Computed values

Cd2 Pb3 S2 Se3 in R3m was studied in r2SCAN+rVV10, where its formation energy equals -0.69 eV per atom. Within PBEsol, Sr2Cd2In6O12Te in Fmm2 is found to have a mean electron effective mass of 0.27 electron masses. Within LDA, Al1 In1 Pd2 in Fm3̄m is found to have a volume of 15.3 Å³ per atom. Within r2SCAN+rVV10, Br2 Fe2 O1 S2 Sr2 in I4/mmm is found to have a theoretical band gap of 0.00 eV. Within r2SCAN, Pt1 S1 in P4₂/m (-4.5% strain along [110], no Poisson relaxation) is found to have an energy relative to the unstrained cell of 28.27 meV/atom and a uniaxial stress, positive in tension of -12.12 GPa. La6 O2 Pb3 in I4/mmm was studied in r2SCAN+rVV10, where its formation energy equals -1.66 eV per atom. Ag2 Hg1 Pb1 S2 Se1 Te1 in P1 was studied in HSE06, where its volume equals 28.5 Å³ per atom. Within PET-OMat-S (machine-learned potential), Al1 Ga2 Ta1 in I4/mmm is found to have a volume of 15.9 Å³ per atom. Within vdW-DF-cx, zinc-blende CdTe in F-43m (-2% biaxial strain in the (110) plane) is found to have a theoretical smallest direct gap of 0.542 eV. Experiment gives unstrained CdTe (F-43m) a band gap of 1.56 eV (bulk). Within GFN1-xTB (tight binding), wurtzite BeTe in P63mc (at 2 GPa) is found to have a volume of 21.0 Å³ per atom. Bi1 Hg1 Na2 in Cmcm was studied in SevenNet-0 (machine-learned potential) (remark: doubtful: it relaxed to a cell whose proportions differ from the given one's by over 8%; without LO-TO splitting), where its highest zone-center phonon frequency equals 130 cm⁻¹. Cs1 K1 S1 in R3̄m (at the lattice parameters of CsRbS) was studied in r2SCAN, where its theoretical smallest direct gap equals 2.515 eV.